{"formula": "La3NAs2", "sg": "#71", "xc": "PET-OMAD-S (machine-learned potential)", "atomic volume [Å3/atom]": 25}
{"formula": "AgCd", "sg": "#123", "xc": "TM", "N(E) within ~0.2 eV of E_F [states/eV per atom]": 0.259, "average v_F [10⁵ m/s]": 14.82}
{"formula": "GaBP2", "sg": "#156", "case": "biaxial ε_∥ = -1.5%, (0001) plane", "xc": "r2SCAN", "calculated VBM–CBM gap [eV]": 0.3}
{"formula": "Gd3ScS", "sg": "#221", "xc": "sX-LDA", "max. atomic spin moment m_s [μB]": 7.189}
{"formula": "BeHg3S4", "sg": "#121", "case": "biaxial ε_∥ = +1%, (001) plane", "xc": "GW (G0W0@r²SCAN)", "calculated VBM–CBM gap [eV]": 1.3}
{"formula": "Lu3CuO6", "sg": "#2", "case": "uniaxial [100] strain of +3%", "xc": "LDA", "calculated VBM–CBM gap [eV]": 0.5}
{"formula": "KCuCl2", "sg": "#166", "xc": "PET-MAD-S 1.6 (machine-learned potential)", "atomic volume [Å3/atom]": 35}
{"formula": "CaIrP", "sg": "#187", "xc": "LDA", "bulk modulus [GPa]": 119}
{"formula": "AgNO3", "sg": "#167", "xc": "PBEsol", "calculated VBM–CBM gap [eV]": 1.5}
{"formula": "InAl6P4Sb3", "sg": "#8", "xc": "HSE06", "atomic volume [Å3/atom]": 25}
{"formula": "BaSrMg2Ge2", "sg": "#99", "xc": "PBEsol", "N(E) within ~0.4 eV of E_F [states/eV per atom]": 0.164, "highest phonon frequency at q = 0 for the cell used in the calculation [cm^-1]": 271.2}
{"formula": "Ga2Al3P5", "sg": "#160", "xc": "SG4", "calculated VBM–CBM gap [eV]": 1.3}